Simulation summary

LAK run on Hf1 O8 Ru2 Ti1 (P2/m, #10) finished: density of states N(E) averaged over approximately EF ± 0.4 eV = 0.594 states/eV per atom
r2SCAN+D3(BJ) run on Ge1 S2 (Pa3̄, #205) finished: density of states N(E) averaged over approximately EF ± 0.4 eV = 0.331 states/eV per atom
DFT-LDA run on O4 Ta1 V1 (P4̄2₁m, #113), ↑↓↑↓ spin stacking of (100) planes (remark: doubtful) finished: density of states N(E) averaged over approximately EF ± 0.4 eV = 0.559 states/eV per atom
DFT (PBEsol) run on magnetite (Fe₃O₄), uniaxial [001] strain of -1% finished: density of states N(E) averaged over approximately EF ± 0.4 eV = 0.498 states/eV per atom, spin polarization P close to the Fermi level = -64.62 %, maximum local spin moment = 3.476 μ_B, E_strain = 0.463 meV per atom, uniaxial stress (tension positive) = -1.337 GPa; vs experimental value: unstrained Fe3O4 (Fd-3m): ordered moment 3.82 μB (for Fe, A site, polarized neutron diffraction)
rSCAN run on Mo1 O9 Se2 (Cmmm, #65) (remark: doubtful) finished: density of states N(E) averaged over approximately EF ± 0.4 eV = 0.216 states/eV per atom
DFT (PBEsol) run on Au2Pd2SnSb (Pmm2) finished: density of states N(E) averaged over approximately EF ± 0.4 eV = 0.466 states/eV per atom
DFT (PBEsol) run on Ru2 S7 Sr3 (C2/m, #12), under 1 GPa finished: density of states N(E) averaged over approximately EF ± 0.4 eV = 0.516 states/eV per atom
DFT (PBE) run on Ge7 Ni7 Pt1 Si1 (Cm, #8), (001) biaxial strain, ε = -0.8% finished: density of states N(E) averaged over approximately EF ± 0.4 eV = 0.297 states/eV per atom
DFT (PBE) run on Hf1 Mo2 N6 Zr3 (P3̄m1, #164), (112̄0) biaxial strain, ε = -1% finished: density of states N(E) averaged over approximately EF ± 0.4 eV = 0.414 states/eV per atom
LAK run on Mg7 V1 (I4/mmm, #139), (110) biaxial strain, ε = +2.4% finished: density of states N(E) averaged over approximately EF ± 0.4 eV = 0.448 states/eV per atom, maximum local spin moment = 2.800 μ_B
r2SCAN+D3(BJ)-ATM run on Hf3TiN2 (Cc) finished: density of states N(E) averaged over approximately EF ± 0.4 eV = 0.418 states/eV per atom
AM05 run on N6 Ti5 Zr1 (C2/m, #12) finished: density of states N(E) averaged over approximately EF ± 0.4 eV = 0.386 states/eV per atom
vdW-DF-cx run on Pt4 S2 Se3 Te3 (P3m1, #156) finished: density of states N(E) averaged over approximately EF ± 0.4 eV = 0.347 states/eV per atom
DFT (PBEsol) run on Fe1 N2 W1 (P6̄m2, #187) finished: density of states N(E) averaged over approximately EF ± 0.4 eV = 0.555 states/eV per atom, maximum local spin moment = 2.394 μ_B
DFT (PBEsol) run on Al8 C3 Si3 (C2/m, #12) finished: density of states N(E) averaged over approximately EF ± 0.4 eV = 0.243 states/eV per atom
AM05 run on N2 Nb1 Ta1 (P3m1, #156), uniaxial [112̄0] strain of -2% finished: density of states N(E) averaged over approximately EF ± 0.4 eV = 0.183 states/eV per atom